Calculated properties

We ran PBEsol on rhombohedral Mn$_2$PdCdSb$_2$ [#160] (on the lattice of Mn2NiCdSb2) and found that its net magnetic moment is 1.22 μB/atom.